Calculated properties

compound; space group; functional; adsorption energy of whole N2 by a learned potential, which relaxed the structures [eV]
(121) LaMoO₃ surface; Pnma; PET-MAD; -1.58
(103) ZrNi₂Si₂ surface; I4/mmm; PET-MAD; -0.54
(110) FeCo₄Ga₃ surface; P4/mmm; PET-MAD; -0.92
(111) Cr23C6-type Co₂₃B₆ surface; -; PET-MAD; -1.07